[r2SCAN meta-GGA] Nb interstitial in a-InGaZnO4, EF − E_VBM = Eg/2 (remark: not checked against measurements; a learned potential made the glass; the cell was lower at charge +4, which isn't counted): most stable charge state = 5 e